Simulation summary

| crystal | system | method | remark | result |
|---|---|---|---|---|
| InGaZnO4 quenched into the amorphous state at 3 K ps⁻¹ | O atom (bonded to 2 In, 1 Ga and 1 Zn; 2.90 Å from the defect) at interstitial H (charge -1; as a hydroxyl; nearest metals Ga at 2.2 Å, In at 2.5 Å, Zn at 2.6 Å, Ga at 2.7 Å and Ga at 2.8 Å) | LAK on r2SCAN geometries | such values missed their lab check; a learned potential made the glass; it may ionize in a larger cell; metals trap two of the electrons, and in HSE06 such forms are almost never as stable as charge +1; includes a lasting rearrangement of the glass | ¹⁷O quadrupole coupling constant (C_Q) 2.35 MHz |
| amorphous In-Ga oxide (In:Ga = 1:5) | O atom (bonded to 4 Ga; 3.03 Å from the defect) at interstitial H (charge +1; as a hydroxyl; nearest metals Ga at 2.3 Å, Ga at 2.6 Å, Ga at 2.6 Å, Ga at 2.7 Å and Ga at 2.9 Å) | r2SCAN meta-GGA | such values missed their lab check; a learned potential made the glass | ¹⁷O quadrupole coupling constant (C_Q) -1.57 MHz; asymmetry ηQ of the quadrupole coupling tensor 0.74 |
| amorphous In-Ga oxide (In:Ga = 1:1) | O atom (of a hydroxyl; neighbours Ga at 1.95 Å (which has 5 O), In at 2.09 Å (6 O), In at 2.49 Å (6 O); H at 0.971 Å; 0.97 Å from the defect) at interstitial H (charge +1; as a hydroxyl; nearest metals Ga at 2.5 Å, Ga at 2.6 Å, In at 2.7 Å, In at 3.0 Å and In at 3.0 Å) | LAK on r2SCAN geometries | such values missed their lab check; a learned potential made the glass | ¹⁷O quadrupole coupling constant (C_Q) -6.92 MHz; asymmetry ηQ of the quadrupole coupling tensor 0.56 |
| amorphous 2:1:1 indium-gallium-zinc oxide | O atom (bonded to 2 In and 2 Zn; 2.76 Å from the defect) at an O vacancy (charge +2; the missing O was bonded to 2 In, 1 Ga and 1 Zn; nearest metals Zn at 2.2 Å, Ga at 2.4 Å, In at 2.4 Å, In at 2.6 Å and Zn at 3.5 Å) | r2SCAN meta-GGA | such values missed their lab check; a learned potential made the glass | ¹⁷O quadrupole coupling constant (C_Q) 1.71 MHz; asymmetry ηQ of the quadrupole coupling tensor 0.50 |
| amorphous 2:1:2 indium-gallium-zinc oxide | O atom (bonded to 2 In, 1 Ga and 1 Zn; 2.44 Å from the defect) at an O vacancy (charge 0; the missing O was bonded to 2 Ga and 1 Zn; nearest metals Ga at 1.4 Å, Ga at 1.7 Å, Zn at 2.0 Å, Zn at 3.0 Å and In at 3.2 Å) | r2SCAN meta-GGA | such values missed their lab check; a learned potential made the glass | ¹⁷O quadrupole coupling constant (C_Q) -3.85 MHz; asymmetry ηQ of the quadrupole coupling tensor 0.34 |
| amorphous 1:1:4 indium-gallium-zinc oxide | O atom (bonded to 1 Ga and 2 Zn; 2.88 Å from the defect) at an O vacancy holding two H (charge 0; as two H on metals; the missing O was bonded to 4 Zn; nearest metals Zn at 1.9 Å, Zn at 2.0 Å, Zn at 2.1 Å, Zn at 2.1 Å and Zn at 3.7 Å) | LAK on r2SCAN geometries | such values missed their lab check; a learned potential made the glass; includes a lasting rearrangement of the glass; the sign means little, as η is near 1 | ¹⁷O quadrupole coupling constant (C_Q) -4.61 MHz |
| amorphous 3:1:2 indium-gallium-zinc oxide | O atom (bonded to 1 In, 1 Ga and 2 Zn; 3.12 Å from the defect) at an O vacancy holding two H (charge 0; as two H on metals; the missing O was bonded to 1 In, 1 Ga and 2 Zn; nearest metals Zn at 1.9 Å, Ga at 1.9 Å, Zn at 2.2 Å, In at 2.8 Å and Ga at 3.4 Å) | HSE06 on r2SCAN geometries | such values missed their lab check; a learned potential made the glass | ¹⁷O quadrupole coupling constant (C_Q) -2.66 MHz |
| amorphous 1:2:1 indium-gallium-zinc oxide | O atom (bonded to 2 Ga and 1 Zn; 3.72 Å from the defect) at an O vacancy holding two H (charge +2; as one H on metal and a hydroxyl; the missing O was bonded to 2 In, 1 Ga and 1 Zn; nearest metals Zn at 2.0 Å, Ga at 2.1 Å, In at 2.5 Å, In at 2.9 Å and Ga at 3.2 Å) | LAK on r2SCAN geometries | such values missed their lab check; a learned potential made the glass | ¹⁷O quadrupole coupling constant (C_Q) 5.09 MHz |